Th2Al7 (Pbam)
functional: r2SCAN
Th 6d contribution to N(EF) in states per eV per Th atom: 0.47
Th 5f contribution to N(EF) in states per eV per Th atom: 0.28
Al 3p contribution to N(EF) in states per eV per Al atom: 0.19

CsS2Yb (R-3m)
functional: r²SCAN+rVV10
Yb 5d contribution to N(EF) in states per eV per Yb atom: 0.006
Yb 4f contribution to N(EF) in states per eV per Yb atom: 1.25
S 3p contribution to N(EF) in states per eV per S atom: 0.18

Nb2V2W (Cmcm)
functional: r2SCAN
Nb 4d contribution to N(EF) in states per eV per Nb atom: 0.75
V 3d contribution to N(EF) in states per eV per V atom: 1.12
W 5d contribution to N(EF) in states per eV per W atom: 0.54

CaRu2Si2 (Fddd)
functional: r2SCAN
Ca 3d contribution to N(EF) in states per eV per Ca atom: 0.066
Ru 4d contribution to N(EF) in states per eV per Ru atom: 0.30
Si 3p contribution to N(EF) in states per eV per Si atom: 0.10

NbNi9Sc2 (P4/mmm)
functional: r2SCAN
Sc 3d contribution to N(EF) in states per eV per Sc atom: 0.066
Nb 4d contribution to N(EF) in states per eV per Nb atom: 0.15
Ni 3d contribution to N(EF) in states per eV per Ni atom: 0.38

AsCrNiO6 (P42nm)
functional: r²SCAN+U
Ni 3d contribution to N(EF) in states per eV per Ni atom: 0.21
Cr 3d contribution to N(EF) in states per eV per Cr atom: 0.29
As 4s contribution to N(EF) in states per eV per As atom: 0.005
As 4p contribution to N(EF) in states per eV per As atom: 0.012
O 2p contribution to N(EF) in states per eV per O atom: 0.13

AgAu3Sn4Sr2 (P-4m2)
functional: r2SCAN
Sr 4d contribution to N(EF) in states per eV per Sr atom: 0.31
Ag 4d contribution to N(EF) in states per eV per Ag atom: 0.073
Au 5d contribution to N(EF) in states per eV per Au atom: 0.095
Sn 5s contribution to N(EF) in states per eV per Sn atom: 0.065
Sn 5p contribution to N(EF) in states per eV per Sn atom: 0.48

Al3Hf3IrSi2 (P-62m)
functional: r2SCAN
Hf 5d contribution to N(EF) in states per eV per Hf atom: 1.16
Ir 5d contribution to N(EF) in states per eV per Ir atom: 0.44
Al 3p contribution to N(EF) in states per eV per Al atom: 0.20
Si 3p contribution to N(EF) in states per eV per Si atom: 0.11

Au2Cu2Pd (Cmc21)
functional: r2SCAN
Pd 4d contribution to N(EF) in states per eV per Pd atom: 0.27
Cu 3d contribution to N(EF) in states per eV per Cu atom: 0.13
Au 5d contribution to N(EF) in states per eV per Au atom: 0.092

Y3Al4Sn2 (C2/m)
functional: r2SCAN
Y 4d contribution to N(EF) in states per eV per Y atom: 0.60
Al 3p contribution to N(EF) in states per eV per Al atom: 0.19
Sn 5s contribution to N(EF) in states per eV per Sn atom: 0.026
Sn 5p contribution to N(EF) in states per eV per Sn atom: 0.12

Sr3IrIn (Pmmn)
functional: r2SCAN
Sr 4d contribution to N(EF) in states per eV per Sr atom: 0.53
Ir 5d contribution to N(EF) in states per eV per Ir atom: 0.43
In 5s contribution to N(EF) in states per eV per In atom: 0.022
In 5p contribution to N(EF) in states per eV per In atom: 1.05

Pt9AuAl2 (P4/mmm)
functional: r2SCAN
Pt 5d contribution to N(EF) in states per eV per Pt atom: 0.94
Au 5d contribution to N(EF) in states per eV per Au atom: 0.41
Al 3p contribution to N(EF) in states per eV per Al atom: 0.11

AgMg3Pt2Y3 (P-62m)
functional: r2SCAN
Y 4d contribution to N(EF) in states per eV per Y atom: 1.27
Pt 5d contribution to N(EF) in states per eV per Pt atom: 0.16
Ag 4d contribution to N(EF) in states per eV per Ag atom: 0.045

AgBiLi2 (F-43m)
functional: r2SCAN
Ag 4d contribution to N(EF) in states per eV per Ag atom: 0.003
Bi 6s contribution to N(EF) in states per eV per Bi atom: 0.00
Bi 6p contribution to N(EF) in states per eV per Bi atom: 0.027

BLa2Pt5 (I4mm)
functional: r2SCAN
La 5d contribution to N(EF) in states per eV per La atom: 0.16
La 4f contribution to N(EF) in states per eV per La atom: 0.034
Pt 5d contribution to N(EF) in states per eV per Pt atom: 0.15
B 2p contribution to N(EF) in states per eV per B atom: 0.22

Ag5Mg2Pd (Pbam)
functional: r2SCAN
Pd 4d contribution to N(EF) in states per eV per Pd atom: 0.19
Ag 4d contribution to N(EF) in states per eV per Ag atom: 0.049

HfNiSc2 (Cmcm)
functional: r2SCAN
Sc 3d contribution to N(EF) in states per eV per Sc atom: 0.90
Hf 5d contribution to N(EF) in states per eV per Hf atom: 1.01
Ni 3d contribution to N(EF) in states per eV per Ni atom: 0.51

Al3Hf3Ti2 (P63/mcm)
functional: r2SCAN
Hf 5d contribution to N(EF) in states per eV per Hf atom: 1.10
Ti 3d contribution to N(EF) in states per eV per Ti atom: 1.16
Al 3p contribution to N(EF) in states per eV per Al atom: 0.30

Cs3YTh2Te6 (C2/m)
functional: r²SCAN+rVV10
Y 4d contribution to N(EF) in states per eV per Y atom: 1.06
Th 6d contribution to N(EF) in states per eV per Th atom: 1.55
Th 5f contribution to N(EF) in states per eV per Th atom: 0.41
Te 5s contribution to N(EF) in states per eV per Te atom: 0.004
Te 5p contribution to N(EF) in states per eV per Te atom: 0.089

NbRhTi2 (P4/mmm)
functional: r2SCAN
Ti 3d contribution to N(EF) in states per eV per Ti atom: 1.05
Nb 4d contribution to N(EF) in states per eV per Nb atom: 0.91
Rh 4d contribution to N(EF) in states per eV per Rh atom: 0.45

Rh2Ga9 (Pc)
functional: r2SCAN
Rh 4d contribution to N(EF) in states per eV per Rh atom: 0.19
Ga 4s contribution to N(EF) in states per eV per Ga atom: 0.048
Ga 4p contribution to N(EF) in states per eV per Ga atom: 0.17

Ag2TeO4 (Fddd)
functional: r2SCAN
Ag 4d contribution to N(EF) in states per eV per Ag atom: 0.091
Te 5s contribution to N(EF) in states per eV per Te atom: 0.001
Te 5p contribution to N(EF) in states per eV per Te atom: 0.002
O 2p contribution to N(EF) in states per eV per O atom: 0.028

Ti2NbBi (P4/mmm)
functional: r2SCAN
Ti 3d contribution to N(EF) in states per eV per Ti atom: 0.94
Nb 4d contribution to N(EF) in states per eV per Nb atom: 0.42
Bi 6s contribution to N(EF) in states per eV per Bi atom: 0.022
Bi 6p contribution to N(EF) in states per eV per Bi atom: 0.16

DyGeIr (Pnma)
functional: r2SCAN
Dy 5d contribution to N(EF) in states per eV per Dy atom: 0.34
Ir 5d contribution to N(EF) in states per eV per Ir atom: 0.31
Ge 4s contribution to N(EF) in states per eV per Ge atom: 0.027
Ge 4p contribution to N(EF) in states per eV per Ge atom: 0.21